## SiH$_3$SiH$_2$ on NiSi(111) with mixed Ni/Si termination and a dmap precoverage of 1.9 per nm², 1.54 nm² cell, dmap: 1-dimethylamino-2-propoxide
RPBE//rev-vdW-DF2 results
remark: the same calculation in rev-vdW-DF2 missed its lab check on clean surfaces; the layer has a lower arrangement that the search missed; the clean surface's cell may differ in width
adsorption energy penalty vs. the clean surface (positive = weaker binding): 0.20 eV

## N(ads) on Mo(110) precovered with acac (C5H7O2) at 2.3 ligands/nm², 1.75 nm² cell, acac: acetylacetonate
rev-vdW-DF2 results
remark: this method missed its lab check on clean surfaces; the layer has a lower arrangement that the search missed; the clean surface's cell may differ in width
adsorption energy penalty vs. the clean surface (positive = weaker binding): 0.03 eV